compound & symmetry & system & theory & remark & highest zone-center phonon frequency [cm⁻¹] & experiment \\
\hline
In7P4As2Sb & R3m & - & r2SCAN meta-GGA & without LO-TO splitting & 325 & - \\
ordered Hg₀.₅Cd₀.₅S₀.₅Te₀.₅ & R3m & - & r2SCAN meta-GGA & without LO-TO splitting & 255 & - \\
CdAs2 & I4122 & -2.25% uniaxial strain along [110] & PET-OMat-S (machine-learned potential) & without LO-TO splitting & 243 & - \\
AgV & Pmma & - & MACE-MPA-0 (machine-learned potential) & without LO-TO splitting & 178 & - \\
Ga2NP & P3m1 & on the lattice of Ga2NAs & r2SCAN meta-GGA & without LO-TO splitting & 600 & - \\
Zn₂Hg₂BeSe₅ & I-4m2 & - & PET-OMAD-S (machine-learned potential) & without LO-TO splitting & 473 & - \\
zinc-blende cadmium(II) selenide & - & +2% biaxial strain in the (110) plane & DFT (PBEsol) & without LO-TO splitting & 164 & unstrained CdSe (zincblende, F-43m): zone-centre TO phonon = 169 cm⁻¹ (300 K) \\
Zr₂N & P-3m1 & - & HSEsol & without LO-TO splitting & 527 & - \\
CaSb₂S₄ & R-3m & - & SevenNet-l3i5+D3(BJ) (machine-learned potential) & without LO-TO splitting & 293 & - \\
WLi₃O₃F₃ & R3 & - & DFT (PBEsol) & without LO-TO splitting & 927 & - \\
vanadium digermanide & I4/mmm & - & DFT-LDA & without LO-TO splitting & 251 & - \\
Cu₃Ag₅ & P4/mmm & +1.5% uniaxial strain along [110], other dimensions held & r2SCAN meta-GGA & without LO-TO splitting & 224 & - \\